Simulation summary

compound & symmetry & system & theory & remark & result \\
\hline
gamma′-Cu$_{3}$Al & - & upper face (011), I parallel to the (011) plane and ⊥ [100], single grain, diffuse surfaces (p = 0), lattice parameters with a less than b & r2SCAN + a Boltzmann size-effect model & not checked against measurements; its bulk resistivity comes from a calculation that missed its lab check & ρ$_{film}$ (5 nm, 295 K) 13.9 uOhm cm; ρ$_{film}$ (10 nm, 295 K) 9.61 uOhm cm; ρ$_{film}$ (20 nm, 295 K) 7.30 uOhm cm \\
the aqueous cleavage of the Ge-Ge bond of Ge(GeH3)(OH)2-GeH3 (a cluster model of germanium) by acid hydrolysis with H3O⁺ & - & 3 further explicit waters, etchant at 1 mol/L, an alternative to the lowest path found, associative path & ωB97M-V/SMD//B3LYP-D4 & this method missed its lab check; probably too high, as the hydronium must stay beside the bond; ωB97M-V's barriers for Ge and SiGe are far above those from measured etch rates & effective activation Gibbs energy at 25 °C (maximum rise above the lowest preceding minimum, reactants included) 179.8 kJ mol⁻¹ \\
clean cubic TaN(100) in a distorted geometry & - & surface N atom (bonded to 4 Ta, and to B of the adsorbate; 0.2 Å above the adsorbate-free surface's top heavy atom) beside reacted B2H6 (rearranged), adsorbate coverage of 0.65 per nm² & r2SCAN ΔSCF on r2SCAN+rVV10 geometries & its lab check passed, but had no case like this; the thin slab distorts; the surface is metastable, as it has a lower form; the slab is probably too thin, so it may be 0.4 eV off; other products may be lower & N 1s core-level binding energy relative to E$_{F}$ (calibrated against one experimental peak) 398.24 eV; N 1s relative binding energy (substrate line set to zero) -0.18 eV; N 1s CLS in the initial-state approximation, relative to the substrate peak -0.53 eV; final-state contribution to the N 1s core-level shift relative to the substrate peak 0.35 eV \\
dissociative electron ionisation of an isolated TaO$_{2}$H molecule into TaO$_{2}$⁺, atomic hydrogen and 2 outgoing electrons & - & - & ωB97M-V//ωB97X-D3(BJ) & not checked against measurements & minimum energy thermochemically required for the reaction at 0 K 11.69 eV \\
nitrogen-on-oxygen substitutional defect in amorphous indium-gallium-zinc oxide (In:Ga:Zn molar ratio of 1:4:1) & - & mean of the values at the individual sites & HSE06 & a learned potential made the glass; not checked against measurements, and a related check on crystals missed; a single hole may be bound too weakly & charge-state transition level (+/0) under the CBM 1.08 eV; charge-state transition level (0/−) under the CBM 1.07 eV; charge-state transition level (+/0) referenced to the VBM 1.89 eV; charge-state transition level (0/−) referenced to the VBM 1.90 eV \\
amorphous In-Ga-Zn-O (In:Ga:Zn = 1:1:4) & - & Zn atom (bonded to 4 O; 3.82 Å from the defect) at an O vacancy (charge 0; the missing O was bonded to 4 Zn; nearest metals Zn at 1.5 Å, Zn at 1.8 Å, Zn at 1.9 Å, Zn at 3.2 Å and Zn at 3.3 Å) & r²SCAN & such values missed their lab check; a learned potential made the glass & nuclear quadrupole coupling constant C_Q of ⁶⁷Zn 22.5 MHz; quadrupolar asymmetry parameter η$_{Q}$ 0.59 \\
gas-phase dissociative electron attachment e⁻ + MgH(tBu) → MgH⁻ + tBu & - & - & r2SCAN-D4//ωB97X-D3(BJ) & not checked against measurements & minimum energy thermochemically required for the reaction at 0 K 0.96 eV \\
CrF$_{3}$(OH)(H$_{2}$O)$_{2}$⁻ (aq) & - & octahedrally coordinated, quartet spin state & ωB97M-V/SMD//B3LYP-D4 with 12 explicit outer waters & - & net IAO charge on the outer-sphere waters -0.22 e \\
H/Si(110) (H-capped everywhere but the reacting site) & - & band of the bend of SiH bonded to three Si (4 modes per cell) at the reacting site before the step SiH2Cl2(g) → SiH2Cl* + Cl* (at two bonded surface atoms (bare Ge and bare Ge)), cell area 1.3 nm² & PBEsol & - & harmonic vibrational frequency (intensity-weighted average) 590 cm-1 \\
a rearranged form of amorphous Si3N4 with F and NH, after replacing 0.9 N per nm² by 3 F each & - & 1.16 nm² cell & r2SCAN+rVV10 & one patch of a glass that a learned potential made & mean net atomic charge (Bader) of added F with 1 Si neighbours -0.88 e; mean F-Si bond distance for added F coordinated to 1 Si 1.591 Å \\
ferroelectric LiTaO$_{3}$ & - & Mo-on-Li substitution (Mo$_\text{Li}$) & r²SCAN & the spin is unsure & local magnetic moment on the Mo atom in charge state +4, within its PAW sphere 0.83 μ_B; local magnetic moment on the Mo atom in charge state +3, within its PAW sphere 1.64 μ_B; local magnetic moment on the Mo atom in charge state +2, within its PAW sphere 2.40 μ_B; local magnetic moment on the Mo atom in charge state +1, within its PAW sphere 1.75 μ_B \\
the gas-phase reaction CoHBr → Co + HBr & - & - & CCSD(T)//PBE0-D3(BJ) & not checked against measurements & enthalpy of reaction at 298 K 195.4 kJ mol⁻¹ \\
normal Si-Si bond near the interface between Si(001) and SiO$_{2}$ & - & 0.2 Å into the amorphous SiO2 from interface 2, total charge 0, reaction: Si-Si + H2 → Si-H + H-Si & r2SCAN+rVV10 & one path at one site in one model; a route with other bond changes is lower; not checked against measurements & forward reaction barrier 2.36 eV; reverse energy barrier 2.10 eV \\
formation of cyclo[CCCH(O)CHCH]* and H* from cyclo[CCH(O)CHCHCH]* on the Ru(10-15) facet & - & - & rev-vdW-DF2 & not checked against measurements & ΔE$_{rxn}$ (species adsorbed separately) -0.15 eV \\
non-crystalline SiO$_{2}$ with 4.1 surface OH groups per square nanometer & - & reaction [C2H2N3]* + MoO2Cl2 → Cl* + [C2H2N3]MoO2Cl at a full inhibitor layer of 1,2,4-triazole (bound by triazole + OH* → C2H2N3* + H2O; 3.4 per nm²), less one molecule per cell,, 1.45 nm² supercell & r2SCAN+rVV10 & one patch of a glass that a learned potential made; the slab has a lower form & d$_{TS}$(Mo–N), reacting atoms 3.01 Å; d$_{TS}$(Cl–Si), reacting atoms 2.05 Å; d$_{TS}$(Mo–Cl), reacting atoms 3.04 Å; d$_{TS}$(N–Si), reacting atoms 2.81 Å \\
YMgCu$_{4}$ & F-43m & r2SCAN lattice parameters and atomic positions & HSE06 + Boltzmann transport with a constant mean free path & the same calculation in r2SCAN missed its lab check & ordinary R$_{H}$ (295 K, B → 0) -1.24 ×10⁻¹⁰ m³/C \\